Simulation summary

| Compound | Space group | System | Method | Remark | Defect formation energy [eV] | experiment |
|---|---|---|---|---|---|---|
| ordered Hf₀.₇₅Zr₀.₂₅O₂ | Pmm2, #25 | neutral O vacancy (V_O) (site 5 of 6), 24-atom simulation cell, with respect to the elemental phases | DFT (PBE) | - | 5.8 | - |
| ordered Sn₀.₁₂₅Ge₀.₆₂₅Si₀.₂₅ | P3m1, #156 | neutral Ge vacancy (V_Ge) (site 2 of 5), 32-atom simulation cell, with respect to the elemental phases | DFT (PBEsol) | doubtful: it includes the strain energy of another functional's geometry | 2.4 | - |
| diamond cubic Si | - | neutral monovacancy (V_Si), 32-atom simulation cell, with respect to the elemental phases | PET-OMat-S (machine-learned potential) | - | 3.7 | Si (Fd-3m): vacancy formation energy = 3.6 eV (EPR) |
| In6Ga2PAs7 | Pm | neutral P interstitial, 32-atom cell, from the pure elements | r2SCAN+D3(BJ)-ATM | doubtful: it includes the strain energy of another functional's geometry | 2.6 | - |
| Rb2SbBr6 | Fm-3m | neutral C interstitial, 36-atom cell, from the pure elements | DFT (PBEsol) | - | 3.6 | - |
| ordered SnGe₀.₅Si₁.₅N₄ | Pm, #6 | neutral Ge on the Sn site (Ge_Sn) (site 1 of 2), 28-atom simulation cell, with respect to the elemental phases | DFT (PBE) | doubtful: it includes the strain energy of another functional's geometry | -1.8 | - |
| InGaZnO₄ | R3m, #160 | neutral Zn vacancy (V_Zn), 28-atom simulation cell, with respect to the elemental phases | PET-OMat-S (machine-learned potential) | - | 5.8 | - |
| SiGe | P1 | neutral Ge interstitial, 48-atom cell, Ge-rich | PET-OMAD-S (machine-learned potential) | - | 3.2 | - |
| GaGe₂SbTe₅ | P3m1, #156 | neutral Te vacancy (V_Te) (next to 6 Ge), 36-atom simulation cell, with respect to the elemental phases | rev-vdW-DF2 | - | 1.4 | - |
| ordered In₀.₅Ga₀.₅AlO₃ | R3, #146 | neutral In on the Al site (In_Al) (site 1 of 2), 40-atom simulation cell, with respect to the elemental phases | SevenNet-0 (machine-learned potential) | - | 4.3 | - |
| Ge3Si5 | R3m | neutral Ge vacancy (site 1 of 3), 32-atom cell, Ge-rich | DFT (PBEsol) | doubtful | 2.5 | - |
| In₂AlAs₃ | Cm, #8 | neutral In on the Al site (In_Al), 30-atom simulation cell, with respect to the elemental phases | MACE-MPA-0 (machine-learned potential) | - | 0.5 | - |
| ordered Ge₀.₄Si₀.₆ | R-3m, #166 | neutral Ge vacancy (V_Ge) (site 2 of 2), supercell of 30 atoms, under silicon-rich conditions | DFT-LDA | doubtful: it includes the strain energy of another functional's geometry | 3.2 | - |
| ordered SnPtS₃.₅Se₀.₅ | P3m1, #156 | neutral Sn self-interstitial (Snᵢ), 36-atom simulation cell, with respect to the elemental phases | PBE+D3(BJ) | - | 1.0 | - |
| WIr₃O₈ | Immm, #71 | neutral N interstitial (Nᵢ), 24-atom simulation cell, with respect to the elemental phases | DFT (PBE) | - | 3.4 | - |
| MgO | F-43m | neutral O vacancy, 32-atom cell, O-rich | PBE+D3(BJ) | doubtful: it includes the strain energy of another functional's geometry | 6.3 | - |